{"compound": "pseudomorphic palladium on rhodium (110)", "method": "PBEsol", "remark": "the same calculation in r2SCAN+rVV10 missed its lab check on wetting", "incremental formation energy per atom of layer 1 vs. unstrained bulk metal (negative values indicate wetting) [eV]": -0.38, "ΔE_f (ML 2) per atom vs. unstrained bulk metal [eV]": -0.08, "ΔE_f (ML 3) per atom vs. unstrained bulk metal [eV]": 0.06, "change in surface energy on adding the first monolayer, relative to the bulk metal [J/m^2]": -0.61, "adsorption energy per atom of the first monolayer, free-atom reference (positive = exothermic) [eV]": 4.83, "energy per film atom to move the first monolayer from on top of the substrate to just below its top layer [eV]": 0.61}